{"compound": "bare amorphous Al2O3", "system": "ligand transfer O* + MoF6 → O-MoF5* + F*, which hands F to a top Al atom (originally bonded to 3 O), 1.11 nm² cell", "method": "transition-state theory on r²SCAN+rVV10", "remark": "not checked against measurements; a higher saddle may lie on the way; a ligand has nearly transferred in the adsorbed state; one patch of a glass that a learned potential made", "log10 of the rate constant (s⁻¹) from the adsorbed state at 150 °C": 11.5, "log10 of the rate constant (s⁻¹) from the adsorbed state at 250 °C": 11.9, "log10 of the rate constant (s⁻¹) from the adsorbed state at 350 °C": 12.1}
{"compound": "hydroxylated (101) face of α-cristobalite (SiO2) bearing 4.9 Q³ silanols per nm²", "system": "etch step (*O)2Si(OH)2 + H2O(g) → (*O)Si(OH)3 + *OH (H2O breaking the Si-O back bond, with a neighbouring group of the surface as the proton's relay; once the site has reacted with 1 H2O), periodic slab with a lateral area of 1.63 nm²", "method": "rev-vdW-DF2//r²SCAN+rVV10", "remark": "r2SCAN+rVV10 missed its lab check on barriers; a higher saddle may lie on the way", "activation energy from the adsorbed state [eV]": 1.85, "relative TS energy (separated reactants = 0) [eV]": 1.19, "ΔE‡_rev [eV]": 1.29}
{"compound": "Ni2Al3 intermetallic", "space_group": "P-3m1, trigonal", "system": "Fe diffusing by the vacancy mechanism, on the Al sublattice, in a pair with one Al vacancy", "method": "RPBE on r²SCAN geometries", "remark": "not checked against measurements", "vacancy–solute binding energy, positive for attraction [eV]": 0.02}
{"compound": "amorphous InZnO_x (In/Zn = 1/3)", "system": "O atom (bonded to 1 In and 3 Zn; 3.37 Å from the defect) at an O vacancy (charge 0; the missing O was bonded to 4 Zn; nearest metals Zn at 1.6 Å, Zn at 1.8 Å, Zn at 1.9 Å, Zn at 2.1 Å and Zn at 3.5 Å)", "method": "LAK on r²SCAN geometries", "remark": "such values missed their lab check; a learned potential made the glass", "C_Q (e²qQ/h) of ¹⁷O [MHz]": 1.93}
{"compound": "N2O* → N2* + O* on Cp-precovered Mo(110) (2.3 Cp/nm²)", "system": "simulation cell of 1.75 nm² in the surface plane", "method": "optB88-vdW//rev-vdW-DF2", "remark": "not checked against measurements; an adsorbed state may be short-lived; it may split as it lands", "reaction energy with each species adsorbed separately [eV]": -2.91}
{"compound": "elementary step Si2H6* → SiH3SiH2* + H* on δ-phase Ni2Si(100) in the b < a < c axis setting (Ni termination) with Si pre-adsorbed at 13.4 per nm²", "system": "simulation cell of 1.05 nm² in the surface plane", "method": "r²SCAN+rVV10//rev-vdW-DF2", "remark": "the same calculation in rev-vdW-DF2 missed its lab check on clean surfaces' barriers; the surface itself rearranges; it binds differently on the clean surface", "transition-state destabilization relative to the clean surface, both energies referenced to the gas (positive = less stable) [eV]": 3.31}
{"compound": "monoclinic hafnium(IV) oxide", "space_group": "P21/c, monoclinic", "system": "hafnium–oxygen divacancy, at the O site with 3 Hf neighbors (average distance 2.08 Å), spin moment 1 μB in the +1 charge state and 0 μB in the 0 charge state", "method": "HSE", "remark": "the carrier changes its orbital on the way; the host also self-traps holes; such barriers missed their lab check, and real ones can be far lower", "Eb (Marcus), hole capture, q = 0 [eV]": 0.00}
{"compound": "clean (0001) surface of ruthenium", "system": "one impact of a neutral 5 eV H atom, normal impact, in-plane distance from the aim point 0.77 Å for outermost-layer Ru and 1.30 Å for Ru at depth 2.0 Å, sample at 0 K, depths referenced to the topmost host atom, negative outward", "method": "r²SCAN molecular dynamics", "remark": "one trajectory, not a mean; leaves out the loss to the electrons, which may be larger", "projectile nearest-neighbour distance after 0.3 fs [Å]": 2.82, "projectile nearest-neighbour distance after 2.1 fs [Å]": 2.21, "projectile nearest-neighbour distance after 3.8 fs [Å]": 1.63, "projectile nearest-neighbour distance after 6 fs [Å]": 1.11, "projectile nearest-neighbour distance after 8.1 fs [Å]": 1.56, "projectile nearest-neighbour distance after 9.8 fs [Å]": 1.42}
{"compound": "germanium in place of an tungsten atom in amorphous WSi2", "system": "site-averaged", "method": "PBEsol on r²SCAN geometries", "remark": "not checked against measurements; a learned potential made the glass", "ΔE_sub, reference: bulk Ge, bulk W [eV]": 1.69}
{"compound": "hafnium metal (Hf)", "space_group": "P63/mmc, hexagonal", "system": "Sc diffusing by the vacancy mechanism, on the Hf sublattice, in a pair with one Hf vacancy", "method": "r²SCAN", "remark": "this method missed its lab check on differences between solutes", "intrinsic diffusion activation energy (equilibrium vacancies) [eV]": 3.60, "Ea for diffusion at constant cv [eV]": 1.08}
{"compound": "amorphous InGaO_x (In/Ga = 2/1)", "system": "Ga atom (neighbours O at 1.83, 1.85 and 1.90 Å; H at 1.57 Å; nearest metal Ga at 3.04 Å; 1.57 Å from the defect) at an O vacancy holding one H (charge -1; as H on metal; the missing O was bonded to 2 In and 2 Ga; nearest metals In at 1.9 Å, Ga at 1.9 Å, Ga at 2.1 Å, In at 2.6 Å and Ga at 3.5 Å)", "method": "HSE06 on r²SCAN geometries", "remark": "such values missed their lab check; a learned potential made the glass; metals trap two of the electrons, and in HSE06 such forms are almost never as stable as charge +1; the sign means little, as η is near 1", "⁷¹Ga quadrupole coupling C_Q (eQV_zz/h) [MHz]": 11.5, "ηQ": 0.96}
{"compound": "rhodium aluminide (RhAl)", "space_group": "Pm-3m, cubic", "system": "iodine trapped by the rhodium vacancy", "method": "PBEsol on rescaled r²SCAN geometries", "remark": "not checked against measurements; the small cell strains the interstitial, raising its energy", "base-10 logarithm of the number of vacancies per host atom needed to bind half of the iodine atoms at 100 °C": -86.4, "base-10 logarithm of the number of vacancies per host atom needed to bind half of the iodine atoms at 400 °C": -47.8, "base-10 logarithm of the number of vacancies per host atom needed to bind half of the iodine atoms at 800 °C": -29.9}
{"compound": "CH2CN* → CHCN* + H* on the Ni/Si-terminated NiSi(010) surface (lattice parameters b < a < c)", "method": "rev-vdW-DF2", "remark": "not checked against measurements", "reaction energy with each species adsorbed separately [eV]": 0.40}
{"compound": "short-circuited metal-ferroelectric-metal capacitor with (001)-oriented Pca21 Hf0.5Zr0.5O2 and RuAl(110) electrodes", "system": "8 cation planes thick, ordered alloy, CsCl-type RuAl strained to fit the film, abrupt single-domain model, polarization counted from cubic fluorite, with 1/2 N added for each outermost cation at its top interface, polarized away from the top interface, planes counted from the interface that the polarization points away from", "method": "r²SCAN+rVV10", "remark": "not checked against measurements", "mean QTAIM charge of the cations in cation plane 7 [e]": 2.66, "mean QTAIM charge of the cations in cation plane 8 [e]": 2.34}
{"compound": "RhCl(PF3)2* → RhCl(PF3)* + PF3* on Rh(211) precovered with 4.5 Si atoms/nm²", "system": "1.78 nm² cell", "method": "harmonic transition-state theory on optB88-vdW//rev-vdW-DF2", "remark": "the same calculation in rev-vdW-DF2 missed its lab check on clean surfaces' barriers; a bond is so stretched that an adsorbate may be little more than its pieces; it may split as it lands; no saddle, as the path falls straight to the products; may be too fast, as any rise to the separated fragments isn't counted; further bonds break past the saddle", "log10 k_fwd (s⁻¹) at 200 °C": 12.2, "log10 k_fwd (s⁻¹) at 300 °C": 12.2, "log10 k_fwd (s⁻¹) at 400 °C": 12.2}
{"compound": "SiO2 layer on the 4H-SiC(11-20) surface", "system": "O atom (bonded to 2 Si at 1.64 to 1.65 Å with an angle of 139°; 2.1 Å from the defect's centre; 1.1 Å into the amorphous SiO2 from the interface) at a Si vacancy (charge -2; 0.7 Å into the 4H-SiC from the interface) in a stack", "method": "PBEsol ΔSCF on HSE06 geometries", "remark": "atoms' shifts narrowly missed their lab check; one small model of the interface; atoms move off their sites; not converged with the cell's size", "ΔBE (O 1s, same atom, with defect minus without) [eV]": -0.85, "ΔEB^initial(O 1s) vs. the same atom without the defect [eV]": -1.10, "final-state contribution to the O 1s core-level shift relative to the same atom without the defect [eV]": 0.25}